Computed values

Formula & Symmetry & Theory & Remark & Double-layer capacitance (RPBE) [μF/cm²] & Zero-charge potential calculated with the RPBE functional [V] \\
\hline
Ni3IrSi8 & Pm-3m & RPBE & on (111) & 13.0 & -0.06 \\
hexagonal TmMn₆Ga₂Sn₄ & P6/mmm & RPBE & on (0001) & 16.1 & -0.30 \\